Q: What does DFT-r2SCAN give for As_Si at the NiSi(001)/Si(001) interface (1.12×10¹⁴ cm⁻²) (remark: the contact is strongly strained; an idealized interface; this method failed its lab check)?
A: The energy relative to the main interface site (in place of Si, in the interior of Si) is 0.84 eV, the energy relative to the main interface site (in place of Si, in the seventh atomic layer of Si) is 0.59 eV, the energy relative to the main interface site (in place of Si, in the third atomic layer of Si) is 0.16 eV, the energy relative to the main interface site (in place of Si, in the second atomic layer of Si) is 0.01 eV, the energy relative to the main interface site (in place of Si, in the first atomic layer of Si) is 0.00 eV and the energy relative to the main interface site (in place of Si, in the interior of NiSi) is 1.08 eV.

Task: estimate the DFT-HSE06 result for F-43m GaP(110) on P-4m2 Ga2AsP(112) [zincblende (110)], fit 2 (remark: not checked against measurements).
Answer: valence offset (film less substrate) -0.37 eV and conduction offset (film less substrate) 0.09 eV

Q: What does r2SCAN with HSE06 band edges give for Mg2Y on AlN(000-1) (remark: this method failed its lab check)?
A: The electron barrier is 2.02 eV and the hole barrier is 3.59 eV.

Task: estimate the r2SCAN+rVV10 result for Pt$_3$Sn(111) on top of lithium niobate-type LiTaO$_3$(11−20).
Answer: spacing 1.98 Å

Q: What does DFT-r2SCAN give for the RhPb/ZnO(000-1) interface?
A: The interface energy is 0.95 J/m².

Task: estimate the r2SCAN+rVV10 with HSE06 band edges result for hexagonal CdS(10-10)/hexagonal CdSe(10-10).
Answer: valence offset (film less substrate) -0.55 eV and conduction offset (film less substrate) 0.18 eV

Task: estimate the r2SCAN+rVV10 result for P4/nmm HfSiS(001) on Fm-3m HfO2(110).
Answer: shortest distance across 2.72 Å and interface dipole 0.12 eV

Q: What does r2SCAN+rVV10 give for Cu(111) on KMgF3(110) (cubic perovskite structure)?
A: The spacing is 2.13 Å.

Q: What does r2SCAN+rVV10 with dielectric-dependent hybrid r2SCAN band edges give for F-43m ZnSe(110) on F-43m GaAs(110)?
A: The valence offset (film less substrate) is -1.16 eV.
Measurements on the interface of GaAs with ZnSe find a valence band offset of 0.96 eV (in size).

Task: estimate the r2SCAN+rVV10 result for Pm-3m HoHg(111) on R-3 NiTiO3(0001) (remark: this method failed a lab check: work of separation).
Answer: work of separation 3.79 J/m²

Q: What does DFT-HSE06 give for MgGeP$_2$(101)/AgAlSe$_2$(101), fit 4 (remark: this method missed its lab check)?
A: The valence offset (film less substrate) is -0.06 eV and the conduction offset (film less substrate) is -0.29 eV.

Q: What does DFT-r2SCAN give for the MgO/GaSb heterojunction (remark: a learned potential made the glass; this method failed its lab check)?
A: The insulator density is 2.906 g/cm³ and the insulator's optical permittivity is 2.899.

Q: What does r2SCAN with HSE06's opening give for amorphous SiO$_2$/largely crystalline HfO$_2$ with a mixed oxide layer of 75% Ge and 25% Dy (remark: a learned potential made the glass; 4f levels left out)?
A: The theoretical slab gap is 4.823 eV.

Q: What does r2SCAN with HSE06 band edges give for the In/BP(001) interface (remark: this method failed a lab check: a barrier's change between two contacts on one III–V crystal; this method failed a lab check: a barrier's change between two nitrides or other such compounds on Si or Ge)?
A: The electron barrier is 1.06 eV and the hole barrier is 0.89 eV.

Q: What does r2SCAN+rVV10 give for the Ti$_2$GaN(0001)/YScO$_3$(100) interface?
A: The shortest distance across is 2.04 Å and the interface dipole is 2.84 eV.

Task: estimate the r2SCAN+rVV10 result for F-43m AgI(110) on P-4m2 InGaSb2(100) [zincblende (110)].
Answer: work of separation 0.70 J/m², shortest distance across 2.65 Å and interface dipole 0.51 eV

Task: estimate the DFT-r2SCAN result for NiSi(212)/Si(001) interface with In substituted for Si (1.69×10¹⁴ cm⁻²) (remark: the contact is strongly strained; an idealized interface; this method failed its lab check).
Answer: segregation energy (from the interior of Si) -1.31 eV, segregation energy (from the interior of NiSi) -0.90 eV and partition energy (inside NiSi less inside Si) -0.41 eV

Task: estimate the DFT-r2SCAN result for the Mo$_3$Si/Si(001) interface, with Sb segregation.
Answer: interface energy 1.45 J/m²

Task: estimate the HSE06 + SOC result for Al$_x$Ga$_{1-x}$As (x = 0.375)/Al$_{0.75}$Ga$_{0.25}$As$_{0.9375}$P$_{0.0625}$ on a (001) GaAs substrate.
Answer: electron barrier from the first layer into the second -0.093 eV, hole barrier from the first layer into the second 0.249 eV, theoretical first layer's gap 1.812 eV and theoretical second layer's gap 1.969 eV

Q: What does r2SCAN+rVV10 give for the MnIr(112)/NiSi$_3$P$_4$(101) interface (remark: this method failed a lab check: work of separation)?
A: The work of separation is 3.33 J/m².

Q: What does r2SCAN+rVV10 with HSE06 band edges give for the WS$_2$/HfS$_3$ vdW heterojunction?
A: The electron barrier from the lower sheet into the upper is 0.800 eV.

Task: estimate the r2SCAN+rVV10 result for the tetragonal ZrO$_2$(001)/Cu$_2$ZnSiTe$_4$(001) interface.
Answer: work of separation 0.51 J/m², shortest distance across 1.98 Å and interface dipole -0.43 eV

Q: What does r2SCAN+rVV10 give for R-3m Sr2NBr(10-14) on P-4m2 AlInP2(100) [zincblende (110)]?
A: The work of separation is 1.40 J/m², the shortest distance across is 1.73 Å and the interface dipole is -1.90 eV.

Task: estimate the HSE06 + SOC result for In$_x$Ga$_{1-x}$Sb (x = 0.6875)/InSb on a (001) InSb substrate (remark: a layer has next to no gap).
Answer: electron barrier from the first layer into the second 0.114 eV, hole barrier from the first layer into the second 0.091 eV, theoretical first layer's gap -0.128 eV and theoretical second layer's gap 0.077 eV

Q: What does r2SCAN+rVV10 give for NiAl(110) on VB(111) (CrB structure)?
A: The work of separation is 4.06 J/m², the work of adhesion (at most twice the metal's surface energy) is 4.00 J/m², the contact angle is 0 degrees and the spacing is 1.77 Å.

Task: estimate the a dielectric-dependent hybrid + SOC result for β-(Al$_x$Ga$_{1-x}$)$_2$O$_3$ (x = 0.25)/β-Al$_{0.25}$In$_{0.25}$Ga$_{1.5}$O$_3$ on a (010) β-Ga$_2$O$_3$ substrate (remark: this method failed a lab check: barrier for holes).
Answer: hole barrier from the first layer into the second 0.045 eV

Task: estimate the r2SCAN+rVV10 result for Pb(001) on V2C(110) (ζ-Fe2N structure).
Answer: work of separation 2.13 J/m², work of adhesion (at most twice the metal's surface energy) 0.93 J/m², contact angle 0 degrees and spacing 1.76 Å

Q: What does r2SCAN+rVV10 give for the V(100)/Tm(0001) interface?
A: The work of separation is 3.10 J/m², the shortest distance across is 2.79 Å and the contact potential is 0.36 eV.

Q: What does r2SCAN+rVV10 give for the CaZrO$_3$(010)/Ag(100) interface (remark: this method missed its lab check)?
A: The static permittivity of the film's bulk crystal along the normal is 49.4 and the electronic permittivity of the film's bulk crystal along the normal is 4.23.

Task: estimate the r2SCAN with hybrid band edges result for amorphous Dy0.7Y0.3O1.5 on GaN (remark: a learned potential made the glass; this method failed a lab check: barrier for electrons; 4f levels left out).
Answer: electron barrier 1.105 eV

Q: What does r2SCAN+rVV10 with HSE06 band edges give for Fd-3m LiGa(111) on F-43m SiGe(110) (remark: this method failed a lab check: a barrier's change between two metals on one substrate)?
A: The electron barrier is 0.76 eV and the hole barrier is 0.24 eV.

Task: estimate the r2SCAN+rVV10 with HSE06 band edges result for HfGeTe$_4$(010)/AlP(110).
Answer: valence offset (film less substrate) 0.97 eV and conduction offset (film less substrate) -0.64 eV